Calculated properties

MACE-MPA-0 (machine-learned potential) gives KCu2AsO4 [I222] an E_form of -1.17 eV/atom.
HSE06 predicts that ScAu6Zn [P4/mmm] (with the lattice vectors of TiAu6Zn) (remark: doubtful: it relaxed to a cell whose proportions differ from the given one's by over 8%) has an electronic DOS in a window of about ±0.2 eV centered on the Fermi energy of 0.319 states/eV per atom.
MS-B86bl predicts that cubic perovskite cesium cadmium fluoride has a volume of 19.3 Å³ per atom.
r2SCAN gives BaCaHf2O6 [P4/mmm] a volume of 13.9 Å³ per atom.
HSE06 gives Pb4SnSTe4 [I4/mmm] (under uniaxial strain of -2.4% in the [001] direction) a computed band gap Eg of 0.60 eV.
WC gives CoPdAs [P4/nmm] an electronic DOS in a window of about ±0.2 eV centered on the Fermi energy of 0.219 states/eV per atom.
BEEF-vdW predicts that CoZn6Pd [P4/mmm] has a volume of 14.0 Å³ per atom.
rVV10 gives C10H12N2O8S2 [P-1] an E_form of -0.47 eV/atom.
PET-OMat-S (machine-learned potential) gives CaFeIrGe2 [F222] (F222 ordering) a volume of 17.6 Å³ per atom.
TASK predicts that MgCd2HgS4 [P3m1] has a computed band gap Eg of 2.06 eV.
CHGNet 0.3.0 (machine-learned potential) gives C49 hafnium digermanide (under uniaxial strain of +2% in the [001] direction) a strain-induced change in total energy of 1.365 meV per atom and a uniaxial stress (tension positive) of 1.003 GPa.
PBEsol predicts that Mn2Pb [P-62m] has an E_form of 0.62 eV/atom.
PET-MAD-S 1.6 (machine-learned potential) predicts that Cd4Zn2Se5Te [P3m1] has a VRH shear modulus G of 17.64 GPa, a Young's modulus (Voigt–Reuss–Hill average) of 47.21 GPa, an elastic constant C11 of 70.40 GPa, an elastic constant C12 of 36.29 GPa, an elastic constant C13 of 33.43 GPa and an elastic constant C33 of 91.58 GPa.
r2SCAN predicts that CrPt6Cu [I4/mmm] has a net magnetic moment μ of 0.37 μB per atom.
PET-OMat-S (machine-learned potential) predicts that W2MnPd9 [P4/mmm] has a VRH shear modulus G of 80.01 GPa, a Young's modulus (Voigt–Reuss–Hill average) of 209.6 GPa, an elastic constant C11 of 268.3 GPa, an elastic constant C12 of 144.8 GPa, an elastic constant C13 of 144.2 GPa and an elastic constant C33 of 253.3 GPa.
PBEsol predicts that Nb5CuAl4 [P4/mmm] has an electronic DOS in a window of about ±0.2 eV centered on the Fermi energy of 0.595 states/eV per atom.